formula  space group  case  method  remark  result
copper  Fm-3m  substitutional Ti-P pair (both on Cu sites), 108-site supercell  RPBE on rescaled r2SCAN geometries  the same calculation in r2SCAN missed its lab check on indium's pairs in Cu and Ag  maximum binding energy among the configurations examined (attraction positive) 0.320 eV
gas-phase dissociative ionization e⁻ + Zn(Me-amd) → Zn + Me-amd⁺ (rearranged) + 2 e⁻  -  Me-amd: N,N'-dimethylacetamidinato  B2GP-PLYP-D3(BJ)//ωB97X-D3(BJ)  not checked against measurements  thermodynamic energy threshold E_thr at 0 K 9.40 eV
amorphous Si₃N₄, surface groups: 4.3 NH₂/nm² + 4.3 NH/nm²  -  reaction Mo(cht)(CO)3 → Mo(cht)(CO)2* + CO (Mo(cht)(CO)3 = tricarbonyl(cycloheptatriene)molybdenum) at a full inhibitor layer of acetylacetone (enol) (bound by Hacac + NH2* → C5H7O2* + NH3; 3.4 per nm²), 1.16 nm² cell, gas at 10 Pa  transition-state theory on optB88-vdW//r2SCAN+rVV10  not checked against measurements; from a constrained structure, not a true saddle; its edge-sharing tetrahedra may be unusually reactive; one patch of a glass that a learned potential made; the slab has a lower form; with estimated vibrations  lg(k/s⁻¹) for the reaction starting from the adsorbed state, 250 °C -48.5
H₂* + I* → HI* + H* step on the Si-terminated (10-12) facet of TaSi₂  -  -  harmonic transition-state theory on RPBE//rev-vdW-DF2  -  log10(k_rev/s⁻¹) at 300 °C, per site at unit coverages 8.2
low quartz (silicon(IV) oxide)  -  C–O complex (C_Si–Oᵢ), charge -1, spin 1/2, about C1 symmetry, nucleus: O with 2 Si at 1.58 to 1.71 Å, 2.34 Å from the atom with the most spin  r2SCAN on HSE06 geometries  this charge is never the stable one; in a test radical the isotropic part was over 25% off the all-electron value  a_iso(¹⁷O) -18.4 MHz; uniaxial hyperfine constant b of the oxygen-17 nucleus (A∥ = a + 2b) -8.18 MHz
gallium mononitride  -  Si–vacancy complex (Si_Ga–Va_Ga), charge +1, spin 3/2, about C1 symmetry, nucleus: N with 3 Ga at 1.93 to 1.94 Å, with the most spin  HSE06 hybrid DFT  a state with opposed spins is lower; the ground state is unsure  net p-electron spin within the atom's projector augmented-wave sphere 0.549 electrons
gaseous HO2  -  name: hydroperoxyl radical  binary-encounter-Bethe (BEB) theory on Hartree-Fock orbitals with an ωB97M-V threshold  -  maximum total EI cross section 3.14 Å²
elemental silicon  -  Bi–Ge complex (Bi_Si–Ge_Si), charge +1, atom: Bi with 3 Si at 2.62 Å and 1 Ge at 2.66 Å, part of the defect  r2SCAN ΔSCF  such values missed their lab check, which had only other elements; one k-point can split like atoms by about 0.3 eV; the frozen core may make Bi's shifts too large  Bi 4f core-level binding energy shift relative to substitutional Bi on the Si site in charge state +1 -0.04 eV; initial-state term of ΔE_B(Bi 4f) (reference: Bi on the Si site, defect charge +1) -0.03 eV; core-hole screening contribution to the Bi 4f binding-energy shift with respect to substitutional Bi_Si with charge +1 -0.01 eV
amorphous InGaZnO₄  -  O atom (bonded to 1 In, 1 Ga and 1 Zn at 1.86 to 2.11 Å), defect-free, quenched sample 8  r2SCAN with semicore states  such values missed their lab check; a learned potential made the glass  C_Q (e²qQ/h) of ¹⁷O 4.36 MHz
clean Ru(0001)  -  tetrakis(dimethylamido)hafnium adsorbed on a full inhibitor layer of C6H6 (bound by C6H6 → C6H6*; 2.5 per nm²), 1.57 nm² cell, gas at 10 Pa  transition-state theory on rev-vdW-DF2//r2SCAN+rVV10  not checked against measurements; with estimated vibrations  log10 of the equilibrium fractional coverage by the intact molecule at 250 °C, ignoring reactions -9.4
niobium disilicide  P6₂22  off-center substitutional P at the Nb site  r2SCAN + defect scattering theory  not checked against measurements  Tr(Δρ_0)/(3c) (c → 0) 65.8 μΩ cm per at.%; Δρ_0,a/c in the dilute limit 84.2 μΩ cm per at.%; specific residual resistivity along the c axis (dilute limit) 28.9 μΩ cm per at.%
bare (001) face of TiSi₂ in the C54 structure (Strukturbericht notation)  -  reaction SiMe3(NMe2) → SiMe3* + NMe2* (with further changes of bonds; SiMe3(NMe2) = (dimethylamino)trimethylsilane), 1.57 nm² cell  r2SCAN+rVV10  not checked against measurements; other bonds change too; the slab has a lower form  energy of the adsorbed products relative to the separated reactants, with surface annealing -1.36 eV
clean Mo(110)  -  reaction Mo(CO)6 → Mo(CO)5* + CO* at a full inhibitor layer of hexafluoroacetylacetone (enol) (bound by Hhfac → C5HO2F6* + ½ H2; 2.6 per nm²), 1.54 nm² cell, gas at 10 Pa  transition-state theory on rev-vdW-DF2//r2SCAN+rVV10  not checked against measurements; from a constrained structure, not a true saddle; the inhibitors move aside, over an unknown barrier; the top may be a constrained point on the way into the layer; with estimated vibrations  activation energy for reaction out of the adsorbed state from the Arrhenius equation at 250 °C 3.94 eV; lg(k/s⁻¹) for the reaction starting from the adsorbed state, 250 °C -27.2; decadic logarithm of the reverse reaction rate constant, k in s⁻¹, at 250 °C -7.0; log10 of the fraction of impinging molecules that react at 250 °C -41.7
clean Co(0001)  -  reaction C6H6N* + H2O → aniline + OH* at a full inhibitor layer of aniline (bound by aniline → C6H6N* + ½ H2; 2.0 per nm²), 1.47 nm² cell  optB88-vdW//r2SCAN+rVV10  r2SCAN+rVV10 missed its lab check on layers' densities and losses; an unconfirmed saddle; the reference surface isn't in its lowest form; the saddle covers only part of the step; the top comes before the co-reactant splits  TS energy relative to separated reactants -0.48 eV
isolated neutral B–Sc atom pair  -  lowest electronic state found, spin-unrestricted  scalar-relativistic LDA  unlike r2SCAN's  twice the total spin projection (2S_z) at 0.15 Å 0.00; twice the total spin projection (2S_z) at 0.2 Å 0.00
dinickel silicide  Pnma  Hᵢ diffusion  r2SCAN+rVV10 on rescaled r2SCAN geometries  not checked against measurements; reaching this path from the most stable site may cost more  E_m in the (100) plane (w/o ZPE) 0.49 eV; migration energy E_m within the (100) plane including r2SCAN ZPE 0.51 eV
an isolated pair of neutral Rb and Ta atoms  -  lowest electronic state found, head-on collision, by centre-of-mass energy  scalar-relativistic MP2  not checked against measurements; lacks spin-orbit coupling, which matters here  r_min(E = 10 eV) 1.763 Å; r_min(E = 30 eV) 1.487 Å; r_min(E = 100 eV) 1.187 Å
WI₃/W(110)  -  -  detailed balance with unit sticking on RPBE//rev-vdW-DF2  the same calculation in rev-vdW-DF2 missed its lab check on binding energies; a bond is so stretched that an adsorbate may be little more than its pieces; some starts fell apart, so it may be short-lived  log10 of the thermal desorption rate constant k_des in s⁻¹ at 200 °C -39.7; log10 of the thermal desorption rate constant k_des in s⁻¹ at 300 °C -29.6; log10 of the thermal desorption rate constant k_des in s⁻¹ at 400 °C -22.5
hydrolytic Si–N scission by the acid H₃O⁺(aq) in a Si(NHSiH₃)(NH₂)₂-NHSiH₃ cluster representing silicon nitride  -  3 further explicit waters, etchant at 1 mol/L, associative path  LC-ωPBE-D3(BJ)/SMD//B3LYP-D4  this method missed its lab check; the change with temperature is unreliable; probably overstates the barrier, as another protonated group would leave first; ωB97M-V's Si-N barriers are far below those from measured etch rates  log10(k_Eyring/s⁻¹) per bond at 80 °C with 1 mol/L etchant 2.6; log10(k_Eyring/s⁻¹) per bond at 160 °C with 1 mol/L etchant 4.2
amorphous indium gallium zinc oxide with an atomic ratio of In:Ga:Zn = 2:2:1  -  Zn atom (bonded to 4 O; to 5 O without the defect; 2.41 Å from the defect) at interstitial H (charge -1; as a hydroxyl; nearest metals Zn at 2.3 Å, Zn at 2.4 Å, Ga at 2.7 Å, Zn at 2.7 Å and Ga at 2.7 Å)  r2SCAN meta-GGA  such values missed their lab check; a learned potential made the glass; the structure isn't a minimum in HSE06; metals trap two of the electrons, and in HSE06 such forms are almost never as stable as charge +1  ⁶⁷Zn NQCC (C_Q) -23.7 MHz; asymmetry η_Q of the quadrupole coupling tensor 0.79
Al(CH₃)₃Cl* fragmentation step giving Al(CH₃)₂Cl* + CH₃* on an Al₃Sc(111) slab with an Al/Sc mixed termination  -  -  rev-vdW-DF2  -  breaking Al-C bond distance at the TS 2.17 Å; magnitude of the TS imaginary frequency with the slab atoms held fixed 72 1/cm; q_ads(TS), net Bader charge -0.87 e; ZPVE correction to the forward barrier height -0.01 eV
O₂ adsorbed on the amorphous HfO₂ surface carrying 6.7 OH per square nanometre  -  coverage 0.84 per nm², intact  r2SCAN+rVV10  one small patch, and a learned potential made the glass  surface preparation energy (distortion to the adsorption geometry) 0.00 eV; E_def(adsorbate) 0.00 eV; interaction energy between the deformed adsorbate and the deformed surface -0.28 eV; nonlocal dispersion contribution to the adsorption energy -0.16 eV; ΔZPE_ads 0.02 eV; highest adsorbate harmonic frequency 1607 1/cm
freestanding anatase (I41/amd) TiO₂ (001) slab with 6 cation layers  -  2×2 cell, with 1 × (O replaced by 2 F) on each face per 57 Å² cell  LDA on r2SCAN+rVV10 geometries  not checked against measurements; these methods wrongly put other TiO2 phases below rutile  energy relative to the bulk rutile (P42/mnm) phase and free HF and H2O at 0 K 162.4 meV per cation; bulk energy of the corresponding polymorph with respect to rutile (P42/mnm) -35.8 meV per cation
freestanding (100)-oriented monoclinic Hf₀.₅Zr₀.₅O₂ (P21/c) thin film with a thickness of 4 cation layers  -  Hf and Zr in alternate planes, bare  one-shot HSE06 on r2SCAN+rVV10 orbitals and geometries  this method missed its lab check; the k-mesh can miss a band edge  IE from the bulk valence band edge (two-face mean) 8.57 eV